Calculated properties

| compound | symmetry | functional | strongest Raman line [cm-1] | strongest Raman line percent of area | strongest Raman line efficiency [×10⁻⁹ per cm per sr] | total Raman efficiency [×10⁻⁹ per cm per sr] | mean electronic permittivity |
|---|---|---|---|---|---|---|---|
| BaBr2F8 | #82 | r²SCAN | 534 | 24 | 200 | 840 | 2.53 |
| YAlGeO5 | #55 | r²SCAN | 732 | 25 | 54 | 220 | 3.65 |